| crystal | space group | system | theory | remark | isotropic HFCC for ¹³C [MHz] | ¹³C anisotropic hyperfine parameter b (A∥ = a + 2b) [MHz] | spin density integrated over the atom's Voronoi cell [electrons] |
|---|---|---|---|---|---|---|---|
| 4H-SiC | P63mc | interstitial N next to interstitial N, 4H polytype, charge +1, spin 1/2, about C1 symmetry, nucleus: C with 4 Si at 1.79 to 1.91 Å, 2.79 Å from the atom with the most spin | PBEsol on HSE06 geometries | this charge is never the stable one | 21.8 | 3.37 | 0.032 |